H interstitial near the amorphous Al₂O₃/amorphous Si₃N₄ interface, d = 3.8 Å from interface 2 into a-Si₃N₄, bonding: 1 N (q = +1), 1 Si (q = -1), EF = VBM of a-Si₃N₄, reference: molecular H₂ by DFT-r2SCAN (remark: one site in one model; not checked against measurements) → ΔHf (q = +1) -1.43 eV
rupture of the Si–N linkage upon HF₂⁻ attack on SiF₃–NHSiF₃ (a molecular model of silicon nitride) in aqueous media, 3 added explicit waters, c(etchant) = 1 mol/L, along the associative path by LC-ωPBE-D3(BJ)/SMD//B3LYP-D4 (remark: this method missed its lab check) → ΔG_TS4 relative to the sum of the isolated reactants (transfer of 2 H, T = 25 °C) -13.0 kJ/mol, ΔG‡ of TS5 measured from the separated reactants (H-transfer step, 25 °C) -41.6 kJ/mol, free energy of intermediate 5 (adduct) at 25 °C with respect to the separated reactants -46.1 kJ/mol, ΔG(TS6, Si–N cleavage) vs. separated reactants at 25 °C -35.8 kJ/mol, G_rel of the product complex (25 °C, reference: infinitely separated reactants) -83.1 kJ/mol
dissociation of adsorbed HCOOH into CHOH* and O* on Ru(0001) bearing 1.3 2,3-dimethyl-1,3-butadiene per nm², 1.59 nm² cell, dmbd: 2,3-dimethylbutadiene by optB88-vdW//rev-vdW-DF2 (remark: the same calculation in rev-vdW-DF2 missed its lab check on clean surfaces' barriers) → activation barrier relative to the adsorbed reactant 0.53 eV
amorphous mixed oxide of indium, gallium and zinc in the atomic proportions 1:4:1, O atom (neighbours Ga at 1.91 Å (which has 4 O), Ga at 1.92 Å (5 O), Ga at 2.02 Å (5 O), Zn at 2.04 Å (3 O); 2.34 Å from the defect) at an O vacancy holding two H (charge 0; as two H on metals; the missing O was bonded to 1 In, 1 Ga and 2 Zn; nearest metals Zn at 1.9 Å, Zn at 2.0 Å, In at 2.2 Å, Ga at 2.3 Å and Ga at 3.6 Å) by LAK on r2SCAN geometries (remark: such values missed their lab check; a learned potential made the glass; includes a lasting rearrangement of the glass) → ¹⁷O quadrupole coupling C_Q (eQV_zz/h) 1.09 MHz, electric field gradient asymmetry parameter 0.38
bare Re(0001), ordered monolayer of the phosphonic acid C6H7O3P (R-PO(OH)2 → RPO3H* + ½ H2, R = phenyl) by optB88-vdW on rev-vdW-DF2 geometries (remark: not checked against measurements; a small difference, which magnifies errors) → reaction energy per additional molecule as coverage goes from 3.81 to 4.36 nm⁻² (negative if favourable) -3.4 eV, reaction energy per additional molecule as coverage goes from 4.36 to 5.08 nm⁻² (negative if favourable) -3.5 eV
silicon dangling bond back-bonded to three silicon atoms near the interface of HfO₂ with Si(001), 0.7 Å into the Si from interface 2, the lower (001) face of Si against HfO2, total charge -1, reaction: Si-H + H in a bond of the channel → bare Si + H2 by HSE06 + transition-state theory with a kT/h prefactor (remark: one path at one site in one model; only one step of a longer route, starting from an intermediate; this method missed its lab check) → log10 of the ZPE-corrected forward rate constant in s⁻¹ at 125 °C 1.3, log10 of the ZPE-corrected forward rate constant in s⁻¹ at 400 °C 6.3
ZnInGaO4 in R3m, Er on In's site, ordered model, neutral, 1e20 defects/cm³ by r2SCAN + T-matrix and Boltzmann transport (remark: this method missed its lab check; the real, disordered material conducts heat much less well) → mode-averaged phonon-defect scattering rate at ν = 2 THz 45 ns⁻¹
BaZrO₃ perovskite (2 Bi_Ba + 1 Ba vacancy per 8 f.u.), minimum-energy configuration among those sampled, fully optimized, P4mm symmetry, a ≤ b ≤ c in pseudocubic notation by DFT (LDA) (remark: not checked against measurements; includes local shifts around the defects) → average polar displacement of Zr along a 0.000 Å, mean Zr polar displacement along the b axis 0.000 Å, mean Zr polar displacement along the c axis 0.117 Å, ionic polarization calculated from formal charges 26.8 μC cm⁻²
hexagonal GaN, lithium–germanium complex (LiGa–GeGa), N↑ − N↓ equivalent to 1 μB at q = 0 and 0 μB at q = -1 by HSE06 + one-dimensional multiphonon theory (remark: the carrier changes its orbital on the way; from an extrapolated curve; such values missed their lab check badly, and real capture can be far faster) → direct NMP hole capture cross section, 300 K, charge state -1 3.1e-14 cm², direct NMP hole capture cross section, 150 K, charge state -1 6e-14 cm², direct NMP hole capture cross section, 450 K, charge state -1 2e-14 cm², direct multiphonon rate coefficient for hole capture at T = 300 K into the defect with initial charge q = -1 3.1e-07 cm³/s, thermal activation energy of σp near 300 K, hole capture by the defect in charge state -1 -0.03 eV
gaseous TiF4(OMe2), name: (dimethyl ether)tetrafluorotitanium by binary-encounter-Bethe (BEB) theory on G0W0 levels//ωB97X-D3(BJ) (remark: not checked against measurements) → total ionisation cross section σ_ion for 100 eV electrons 15.2 Å², total ionisation cross section σ_ion for 200 eV electrons 13.4 Å², total ionisation cross section σ_ion for 500 eV electrons 8.62 Å², total ionisation cross section σ_ion for 1000 eV electrons 5.43 Å²
single S adatom on monolayer MoTe₂ by r2SCAN+rVV10 → adatom–Te bond length (shortest) at the most stable site 2.26 Å, vertical adatom height in the most favourable adsorption site, referenced to the clean surface's outermost atom 2.07 Å, net atomic charge from Bader analysis at the most stable site -0.64 e, unsigned Hirshfeld spin moment of the adatom in its ground-state adsorption site 0.00 Bohr magnetons
β-ZrF4(100) with one added ZrF4 unit, ligand transfer F* + Zn(C2H5)2 → C2H5* + ZnF(C2H5), which hands C2H5 to the added Zr atom (originally bonded to 6 F), 1.54 nm² cell by r2SCAN+rVV10 → r(C-Zr) at the TS, bond formed 2.29 Å, r(Zn-F) at the TS, bond formed 2.18 Å, r(Zn-C) at the TS, bond broken 2.55 Å, minimum possible magnitude of the TS imaginary frequency 50 cm-1